{"formula": "a single Ta adatom at a close-packed step of V(110)", "xc": "PBEsol", "remark": "the same calculation in r2SCAN+rVV10 missed its lab check on metal adatoms; one such structure, met by chance", "adsorption energy from the free atom, once it has entered or rearranged the surface [eV]": -8.541}
{"formula": "a single Ru adatom at a B step (with a triangular microfacet) of Hf(0001)", "xc": "PBEsol", "remark": "the same calculation in r2SCAN+rVV10 missed its lab check on metal adatoms; one such structure, met by chance", "adsorption energy from the free atom, once it has entered or rearranged the surface [eV]": -8.670}